{"formula": "Na2MgC2O6", "sg": "R-3", "xc": "r²SCAN", "depth of the self-trapped hole's level [eV]": 2.46, "hole self-trapping energy [eV]": 1.148}
{"formula": "beta-SrCN2", "sg": "R-3m", "xc": "r2SCAN+rVV10", "depth of the self-trapped hole's level [eV]": 1.04, "hole self-trapping energy [eV]": 0.29}
{"formula": "Ti3PbO7", "sg": "P2_1/m", "xc": "r²SCAN", "depth of the self-trapped hole's level [eV]": 1.20, "hole self-trapping energy [eV]": 0.409}
{"formula": "Na3InS3", "sg": "C2/c", "xc": "r2SCAN+rVV10", "depth of the self-trapped hole's level [eV]": 1.15, "hole self-trapping energy [eV]": 0.342}
{"formula": "PbSeO4", "sg": "P21/c", "xc": "r2SCAN+rVV10", "depth of the self-trapped hole's level [eV]": 1.45, "hole self-trapping energy [eV]": 0.543}
{"formula": "Mg2Si5N8", "sg": "Cc", "xc": "r²SCAN", "depth of the self-trapped hole's level [eV]": 1.34, "hole self-trapping energy [eV]": 0.43}
{"formula": "C2H6N4S2", "sg": "C2/c", "xc": "r2SCAN+rVV10", "depth of the self-trapped hole's level [eV]": 1.40, "hole self-trapping energy [eV]": 0.321}
{"formula": "TlSmF4", "sg": "Pnma", "xc": "r²SCAN", "depth of the self-trapped hole's level [eV]": 2.97, "hole self-trapping energy [eV]": 1.25, "hole hopping barrier [eV]": 0.35}
{"formula": "K2SiS3", "sg": "C2/m", "xc": "r²SCAN", "depth of the self-trapped hole's level [eV]": 1.24, "hole self-trapping energy [eV]": 0.40}
{"formula": "titanite-type AlCaSiO4F", "xc": "r²SCAN", "depth of the self-trapped hole's level [eV]": 2.40, "hole self-trapping energy [eV]": 0.906}
{"formula": "Ba2CuO2Br", "sg": "R-3m", "xc": "r²SCAN", "depth of the self-trapped hole's level [eV]": 1.07, "hole self-trapping energy [eV]": 0.48}
{"formula": "WY6O12", "sg": "R-3", "xc": "r2SCAN+rVV10", "depth of the self-trapped hole's level [eV]": 1.95, "hole self-trapping energy [eV]": 0.724}
{"formula": "InAl2N3", "sg": "Cmc21", "xc": "r²SCAN", "depth of the self-trapped hole's level [eV]": 0.64, "hole self-trapping energy [eV]": 0.03}
{"formula": "langasite-type NbGa3Ba3Si2O14", "xc": "r²SCAN", "depth of the self-trapped hole's level [eV]": 2.33, "hole self-trapping energy [eV]": 1.00, "depth of the level of a hole self-trapped on O [eV]": 2.33}
{"formula": "C6Te2F12", "sg": "P2_1/c", "xc": "r2SCAN+rVV10", "depth of the self-trapped hole's level [eV]": 0.30, "hole self-trapping energy [eV]": 0.11}
{"formula": "WOF4", "sg": "I4", "xc": "r2SCAN+rVV10", "depth of the self-trapped hole's level [eV]": 3.24, "hole self-trapping energy [eV]": 1.141}
{"formula": "La2O(CN2)2", "sg": "C2/c", "xc": "r2SCAN+rVV10", "depth of the self-trapped hole's level [eV]": 1.08, "hole self-trapping energy [eV]": 0.32}
{"formula": "OF2", "sg": "Pnma", "xc": "r2SCAN+rVV10", "depth of the self-trapped hole's level [eV]": 0.93, "hole self-trapping energy [eV]": 0.257}
{"formula": "TaYBa2O6", "sg": "I4/m", "xc": "r²SCAN", "depth of the self-trapped hole's level [eV]": 1.63, "hole self-trapping energy [eV]": 0.49}
{"formula": "ZnCdSr2S4", "sg": "I-42m", "xc": "r²SCAN", "depth of the self-trapped hole's level [eV]": 1.14, "hole self-trapping energy [eV]": 0.29}
{"formula": "NaAsS2", "sg": "P2_1/c", "xc": "r²SCAN", "depth of the self-trapped hole's level [eV]": 0.61, "hole self-trapping energy [eV]": 0.12}
{"formula": "CdMg2O3", "sg": "P-3m1", "xc": "r²SCAN", "depth of the self-trapped hole's level [eV]": 1.20, "hole self-trapping energy [eV]": 0.383}
{"formula": "Li4P2O7", "sg": "P-1", "xc": "r²SCAN", "depth of the self-trapped hole's level [eV]": 3.26, "hole self-trapping energy [eV]": 1.345}
{"formula": "NdSbO4", "sg": "P2_1/c", "xc": "r²SCAN", "depth of the self-trapped hole's level [eV]": 1.79, "hole self-trapping energy [eV]": 0.673}